formula	case	method	remark	result
bare Mo(110)	Cl atom (bonded to Al, and to 2 Mo of the surface) of intact adsorbed AlCl3, coverage 0.89 per nm²	r2SCAN on r2SCAN+rVV10 geometries	at best metastable, as a reacted form is lower	ground-state partial charge on Cl from Bader analysis -0.75 e; Bader charge on Cl in the core-hole state, including the charge of the hole -0.15 e; Bader electrons gained by the adsorbate upon core-hole creation (overestimates the charge transfer) 0.62
uncovered (111) face of iridium	Cl atom (in Cl2Si; bonded to Si) of reacted Si2Cl6 (split into Cl2Si (on Ir), Cl3Si (on Ir) and Cl (on Ir)), coverage 0.98 × 10¹⁴ cm⁻²	r2SCAN on r2SCAN+rVV10 geometries	other products may be lower	ground-state partial charge on Cl from Bader analysis -0.73 e; Bader charge on Cl in the core-hole state, including the charge of the hole -0.05 e; Bader electrons gained by the adsorbate upon core-hole creation (overestimates the charge transfer) 0.95
uncovered (0001) face of ruthenium	Cl atom (bonded to 3 Ru of the surface; one of 3 alike) of the adsorbed product of the step MoCl3* → MoCl2* + Cl* (earlier: MoCl5 dissociates at its bond to Cl, then the fragment gives Cl to the face), coverage 0.99 × 10¹⁴ cm⁻²	r2SCAN on r2SCAN+rVV10 geometries	the product may have lower forms	ground-state partial charge on Cl from Bader analysis -0.46 e; Bader charge on Cl in the core-hole state, including the charge of the hole -0.02 e; Bader electrons gained by the adsorbate upon core-hole creation (overestimates the charge transfer) 0.65
Cl/Si(100)-(2×1) (1 ML, one Cl per dimer atom)	surface Cl atom (bonded to Si; 1.1 Å below the adsorbate-free surface's top heavy atom) beside intact adsorbed imidazole, coverage 0.85 × 10¹⁴ cm⁻²	r2SCAN on r2SCAN+rVV10 geometries	a bond of the surface opens	ground-state partial charge on Cl from Bader analysis -0.70 e; Bader charge on Cl in the core-hole state, including the charge of the hole -0.05 e
OH-terminated m-HfO2(-111) (terminal OH: 2.3 nm⁻², bridging OH: 2.3 nm⁻²)	Cl atom (in Cl3Hf; bonded to Hf, and to Hf of the surface; Cl-Hf 2.50 Å, Cl-surface Hf 2.69 Å) of the adsorbed product of the step O-H* + HfCl4 → O-HfCl3* + HCl, coverage 0.76 × 10¹⁴ cm⁻²	r2SCAN on r2SCAN+rVV10 geometries	the product may have lower forms	ground-state partial charge on Cl from Bader analysis -0.67 e; Bader charge on Cl in the core-hole state, including the charge of the hole 0.04 e; Bader electrons gained by the adsorbate upon core-hole creation (overestimates the charge transfer) 0.24
amorphous InGaZnO4 with 6.9 OH groups/nm²	Cl atom (in Cl3Ti; bonded to Ti, and to Ga of the surface) of the adsorbed product of the step O-H* + TiCl4 → O-TiCl3* + HCl, coverage 0.86 × 10¹⁴ cm⁻²	r2SCAN on r2SCAN+rVV10 geometries	one small patch, and a learned potential made the glass; the surface is metastable, as it has a lower form; the product may have lower forms	ground-state partial charge on Cl from Bader analysis -0.61 e; Bader charge on Cl in the core-hole state, including the charge of the hole 0.06 e; Bader electrons gained by the adsorbate upon core-hole creation (overestimates the charge transfer) 0.24
α-cristobalite SiO2 (101) with silanol number α_OH = 4.9 nm⁻² (single silanols)	Cl atom (in CH3Cl2HfO; bonded to Hf; Cl-Hf 2.39 Å) of the adsorbed product of the step O-HfCl3* + MeOH → O-HfCl2(OMe)* + HCl (earlier: HfCl4 binds at O-H and loses Cl as HCl), coverage 0.61 × 10¹⁴ cm⁻²	r2SCAN on r2SCAN+rVV10 geometries	the product may have lower forms	ground-state partial charge on Cl from Bader analysis -0.66 e; Bader charge on Cl in the core-hole state, including the charge of the hole 0.09 e; Bader electrons gained by the adsorbate upon core-hole creation (overestimates the charge transfer) 0.14
hydroxylated α-Al2O3(0001), with 15.3 bridging OH per nm²	Cl atom (bonded to In; accepting an H bond from O; one of 3 alike) of intact adsorbed InCl3, coverage 0.73 per nm²	r2SCAN on r2SCAN+rVV10 geometries	-	ground-state partial charge on Cl from Bader analysis -0.63 e; Bader charge on Cl in the core-hole state, including the charge of the hole 0.09 e; Bader electrons gained by the adsorbate upon core-hole creation (overestimates the charge transfer) 0.16; difference between the highest and lowest initial-state Cl 2p3/2 shifts of like atoms 0.14 eV
uncovered (111) face of copper	Cl atom (in Cl5Si2; bonded to Si; Cl-Si 2.07 Å) of reacted Si2Cl6 (split into Cl5Si2 (on Cu) and Cl (on Cu)), coverage 1.14 × 10¹⁴ cm⁻²	r2SCAN on r2SCAN+rVV10 geometries	other products may be lower	ground-state partial charge on Cl from Bader analysis -0.73 e; Bader charge on Cl in the core-hole state, including the charge of the hole -0.07 e; Bader electrons gained by the adsorbate upon core-hole creation (overestimates the charge transfer) 0.54
β-Si3N4(0001) termination carrying 6.0 NH2 + 6.0 NH per nm²	Cl atom (in Cl4W; bonded to W; one of 4 alike) of the adsorbed product of the step N-H* + WCl5 → N-WCl4* + HCl, coverage 0.67 × 10¹⁴ cm⁻²	r2SCAN on r2SCAN+rVV10 geometries	the product may have lower forms	ground-state partial charge on Cl from Bader analysis -0.60 e; Bader charge on Cl in the core-hole state, including the charge of the hole 0.06 e; Bader electrons gained by the adsorbate upon core-hole creation (overestimates the charge transfer) 0.21; difference between the highest and lowest initial-state Cl 2p3/2 shifts of like atoms 0.11 eV
pristine (010) facet of Pnma NiSi (smallest lattice constant b)	Cl atom (bonded to Hf, and to Si of the surface) of intact adsorbed HfCl4, coverage 0.89 × 10¹⁴ cm⁻²	r2SCAN on r2SCAN+rVV10 geometries	the thin slab distorts; the surface is metastable, as it has a lower form	ground-state partial charge on Cl from Bader analysis -0.73 e; Bader charge on Cl in the core-hole state, including the charge of the hole -0.08 e; Bader electrons gained by the adsorbate upon core-hole creation (overestimates the charge transfer) 0.48